| Crystal | System | Method | Remark | log10 of the net rate per site in s⁻¹ at 150 °C, ignoring competing reactions | log10 of the net rate per site in s⁻¹ at 250 °C, ignoring competing reactions | log10 of the net rate per site in s⁻¹ at 350 °C, ignoring competing reactions |
|---|---|---|---|---|---|---|
| pristine W(110) | reaction [C2H3O2]* + Mo(NtBu)2(NMe2)2 → NMe2* + [C2H3O2]Mo(NtBu)2(NMe2)* (Mo(NtBu)2(NMe2)2 = bis(tert-butylimido)bis(dimethylamido)molybdenum) at a full inhibitor layer of acetic acid (bound by AcOH → C2H3O2* + ½ H2; 7.4 per nm²), 1.48 nm² supercell, gas pressure 10 Pa | transition-state theory on optB88-vdW//r2SCAN+rVV10 | not checked against measurements; from a constrained structure, not a true saddle; the final products' energy is unknown; with estimated vibrations | -80.4 | -66.3 | -56.7 |